DFT results

## orthorhombic Nb₃V (Cmcm), ε_[001] = -2%, uniaxial
r2SCAN meta-GGA results
longest distance from V to its first shell of neighbours: 3.337 Å
mean transverse strain: 0.781 %